DFT results

Rb3V2F9 (R3m) by r2SCAN+U → mass density 3.75 g/cc, E_compound − E_competing phases 38 meV per atom